The (110) surface of Cs2TiF6 (Fm-3m) (9.5 Å film) was studied in r²SCAN+D3(BJ)-ATM+SOC, where its CBM depth below vacuum equals 3.39 eV.

Within HSEsol, the (10$\bar{1}$0) surface of trigonal LiGaPb$_2$O$_6$ (P$\bar{3}$1m, No. 162) (4.7-Å-thick slab) is found to have a CBM depth below vacuum of 5.63 eV.

The (010) surface of monoclinic Sr$_2$Ag$_2$ZrS$_5$ (C2/m, No. 12) (3.9-Å-thick slab) was studied in TASK, where its CBM depth below vacuum equals 2.01 eV.

The (11$\bar{2}$0) surface of hexagonal zinc telluride (ZnTe) (P6$_4$22, No. 181) (5.0-Å-thick slab) was studied in DFT-PBEsol, where its CBM depth below vacuum equals 3.81 eV. As measured, ZnTe (F-43m) has an electron affinity of 3.5 eV (approximate value).

The (010) surface of Ag2SiSeTe2 (Cmc21) (3.7 Å film) was studied in hybrid DFT (HSE06), where its CBM depth below vacuum equals 3.43 eV.

Within HISS, the (11-20) surface of Mg2Cd3S4Te (R3m) (8.3 Å film) is found to have a CBM depth below vacuum of 3.64 eV.

Within DFT (LDA), a 2D sheet of monoclinic C$_3$N$_2$H$_4$I (C2/m, No. 12) (2 layers thick) is found to have a CBM depth below vacuum of 3.23 eV.

A sheet of LiO2Cl (P42/ncm) (2 layers) was studied in PBEsol+D3(BJ), where its CBM depth below vacuum equals 1.17 eV.

Within HISS, the (001) surface of inverse perovskite Ba$_3$GeO (Pnma, No. 62) (3.7-Å-thick slab) is found to have a CBM depth below vacuum of 1.98 eV.

The (010) surface of Pb3Sn2S2Te3 (Cm) (8.7 Å film) was studied in DFT (r2SCAN), where its CBM depth below vacuum equals 3.65 eV.

Within r²SCAN+rVV10+SOC, the (001) surface of ZrTaN3 (Pnma) (12.0 Å film) is found to have a CBM depth below vacuum of 4.62 eV.

The (100) surface of tetragonal VNbO$_4$ (P$\bar{4}$2$_1$m, No. 113) (4.7-Å-thick slab) was studied in vdW-DF, where its CBM depth below vacuum equals 5.15 eV.